formula, system, theory, Bader charge of Zr (average) [e], Bader charge of O (average) [e]
ZrO₂ with the monoclinic P21/c crystal structure, "on a (001) polar-phase template at +2% epitaxial strain, each phase in its own minimum-energy orientation", r2SCAN+rVV10, 2.68, -1.34